At the r2SCAN+rVV10 level, a slab model of the monoclinic ZrO<sub>2</sub> (100) surface (P21/c, free-standing, 6 cation layers) (2 NH<sub>3</sub>(ads) per side per cell, cell area 28 Å²) (remark: not checked against measurements) shows a change from the bulk in the spacing between cation layers 1 and 2 (counted from the surface, mean of both faces) of -1.4 %, a change from the bulk in the spacing between cation layers 2 and 3 (counted from the surface, mean of both faces) of 0.2 % and a change from the bulk in the spacing between cation layers 3 and 4 (counted from the surface, mean of both faces) of -0.3 %.
At the r2SCAN+rVV10 level, a vacuum-separated Hf<sub>0.5</sub>Zr<sub>0.5</sub>O<sub>2</sub> (112) slab containing 8 cation planes and constructed from the tetragonal structure (space group P42/nmc) (indexing basis (a, b, c) = (3.6, 3.6, 5.2) Å, interleaved Hf and Zr planes, ε<sub>∥</sub> = +1.5% (biaxial), both faces bare) (remark: this method missed its lab check; it may have no barrier to the lower form; only metastable) shows a change from the bulk in the spacing between cation layers 1 and 2 (counted from the surface, mean of both faces) of -8.6 %, a change from the bulk in the spacing between cation layers 2 and 3 (counted from the surface, mean of both faces) of 2.8 %, a change from the bulk in the spacing between cation layers 3 and 4 (counted from the surface, mean of both faces) of -3.6 % and a change from the bulk in the spacing between cation layers 4 and 5 (counted from the surface, mean of both faces) of 5.4 %.
At the r2SCAN+rVV10 level, a free-standing (011) film of 8 cation layers cut from polar orthorhombic (Pca21) HfO2 (polar axis c, with 1 H2O taken up on each face and 1 × (H⁺ taken off on the positive face and H⁺ added on the negative face) per 37 Å² cell) (remark: not checked against measurements) shows a change from the bulk in the spacing between cation layers 1 and 2 (counted from the polarization's positive face) of -22.2 %, a change from the bulk in the spacing between cation layers 2 and 3 (counted from the polarization's positive face) of 10.8 %, a change from the bulk in the spacing between cation layers 3 and 4 (counted from the polarization's positive face) of -3.1 %, a change from the bulk in the spacing between cation layers 4 and 5 (counted from the polarization's positive face) of 2.2 %, a change from the bulk in the spacing between cation layers 5 and 6 (counted from the polarization's positive face) of -1.9 % and a change from the bulk in the spacing between cation layers 6 and 7 (counted from the polarization's positive face) of 3.7 %.